First-principles data

rev-vdW-DF2 run on alpha-SnS (Pnma), In substituting for Sn, 12.5% In finished: lattice parameter a = 11.43 Å, b-axis lattice constant = 4.007 Å, lattice constant c = 4.248 Å, mean distance between the dopant and its 3 nearest neighbours = 2.717 Å, per-atom volume change ΔV/V0 = -1.317 %
LDA run on tetragonal ordered Hf0.5Ti0.5O2 (#113), Zr-on-Ti substitution, 1 in 4 finished: lattice parameter a = 4.701 Å, lattice constant c = 6.186 Å, mean distance between the dopant and its 6 nearest neighbours = 2.069 Å, per-atom volume change ΔV/V0 = 2.734 %
PBEsol run on K3BiO3 (P213), Cd substituting for Bi, 1 in 4 finished: lattice parameter a = 8.333 Å, mean distance between the dopant and its 3 nearest neighbours = 2.081 Å, per-atom volume change ΔV/V0 = -0.788 %
rVV10 run on WVSe2Te2 (P-6m2), Sb substituting for Te, 1 in 8 finished: lattice parameter a = 3.443 Å, lattice constant c = 13.79 Å, mean distance between the dopant and its 3 nearest neighbours = 2.805 Å, per-atom volume change ΔV/V0 = -0.894 %